bare Mo(110) slab, surface Mo atom (bonded to 10 Mo, and to 2 C of the adsorbate; 0.1 Å above the adsorbate-free surface's top heavy atom; one of 2 alike) beside intact adsorbed C2H2, adsorbed at an areal density of 0.89/nm² / r²SCAN ΔSCF on r²SCAN+rVV10 geometries / binding energy of the Mo 3d5/2 photoemission line (zero at the Fermi level, calibrated using one measured line): 227.87 eV / Mo 3d5/2 BE shift from the substrate signal: -0.02 eV / initial-state component of the Mo 3d5/2 binding energy shift with respect to the substrate line: 0.12 eV / Mo 3d5/2 XPS shift due to final-state effects, measured from the substrate's own peak: -0.14 eV